Simulation summary

Pb3Ti2SnO9 (P4/mmm) by MACE-MPA-0 (machine-learned potential) (remark: without LO-TO splitting) -> top optical phonon 743 cm⁻¹